DFT results

Within LDA, the (100) PuOs₂Si₂ surface (space group I4/mmm, tetragonal) (thickness t = 4.1 Å) is found to have a near-Fermi-level density of states (DOS, window half-width ≈ 0.2 eV) of 2.061 states/eV per atom and a spin polarization near the Fermi level of 58.18 %.
The (001) face of GdS₂ (gadolinium disulfide) (space group P2₁/c, monoclinic) (thickness t = 11.6 Å) was studied in PBEsol, where its largest single-site spin moment (m_max) equals 6.923 Bohr magnetons.